First-principles data

r²SCAN predicts that PuReB4 (Pbam) has a states at Fermi level with spin-orbit coupling of 0.41 per eV per atom. r²SCAN predicts that Ag3Au6In (P21/m) has a states at Fermi level with spin-orbit coupling of 0.28 per eV per atom. r2SCAN+rVV10 predicts that HfSiTe (P4/nmm) has a states at Fermi level with spin-orbit coupling of 0.21 per eV per atom. r²SCAN predicts that CaScZrPt2 (I-4m2) has a states at Fermi level with spin-orbit coupling of 0.75 per eV per atom and a cohesive energy with spin-orbit coupling of 5.39 eV/atom. r²SCAN predicts that Sc3CBi (Cmcm) has a states at Fermi level with spin-orbit coupling of 0.63 per eV per atom. r²SCAN predicts that Cr2NiIr (Pmm2) has a states at Fermi level with spin-orbit coupling of 0.96 per eV per atom and a cohesive energy with spin-orbit coupling of 4.57 eV/atom. r²SCAN gives SrHf2Pt2 (I4/mmm) a states at Fermi level with spin-orbit coupling of 0.57 per eV per atom. r²SCAN gives Tl2AgF6 (P42/mnm) a states at Fermi level with spin-orbit coupling of 0.14 per eV per atom.